Computed values

IrO$_2$Tl (space group R-3m) was studied in HSE06+D3, where its ΔE$_f$ equals -0.5 eV per atom.
CoCrF$_6$ (space group P2$_1$/c) was studied in r2SCAN+U, where its ΔE$_f$ equals -2.6 eV per atom.
Within DFT (r2SCAN), Ba$_3$O$_9$Sc$_4$ (space group R-3) is found to have a ΔE$_f$ of -3.5 eV per atom.
Within DFT (r2SCAN), F$_4$PbPt (space group I4/mcm) is found to have a ΔE$_f$ of -1.9 eV per atom.
sodium orthothiosilicate (Na$_4$SiS$_4$) (space group P-42$_1$c) was studied in DFT (r2SCAN), where its ΔE$_f$ equals -1.3 eV per atom.
Within DFT (PBE), LiMnCoSb (space group F-43m) is found to have a ΔE$_f$ of -0.1 eV per atom.
Within DFT (PBE), Al$_8$Cu$_3$La$_2$Pd$_6$ (space group R-3m) is found to have a ΔE$_f$ of -0.7 eV per atom.
Within DFT (r2SCAN), ErNiSi$_2$ (space group Cmcm) is found to have a ΔE$_f$ of -0.9 eV per atom.